| Formula | Case | Theory | Remark | min. O-Hf bond distance [angstrom] | Longest O-Hf bond distance [angstrom] | Length of the O-W bond to the adsorbed species [angstrom] |
|---|---|---|---|---|---|---|
| (-111)-oriented monoclinic HfO₂ after surface hydroxylation (2.3 × 10¹⁴ terminal and 2.3 × 10¹⁴ bridging OH groups/cm²) | surface O atom (bonded to 3 Hf, and to W of the adsorbate; 1.0 Å below the adsorbate-free surface's top heavy atom) beside the adsorbed product of the step O-H* + WCl5 → O-WCl4* + HCl, coverage 0.76 per nm² | r2SCAN+rVV10 | the product may have lower forms | 2.21 | 2.39 | 2.06 |